Calculations on the reaction HF* → F* + H* on Mo/Si-terminated tetragonal MoSi2(110) with RPBE//rev-vdW-DF2 (remark: not checked against measurements) yield a reaction energy (each species adsorbed separately) of -0.81 eV.
With r2SCAN+rVV10, we obtain for SiMeCl3 adsorbed on bare Mo(110) (molecularly adsorbed at 0.89 per nm²) (remark: at best metastable, as a reacted form is lower in r2SCAN+rVV10) a deformation energy of the surface of 0.07 eV, a deformation energy of the adsorbate of 0.04 eV, an interaction energy of the deformed adsorbate and surface of -0.92 eV and a nonlocal dispersion term of the adsorption energy of -0.48 eV.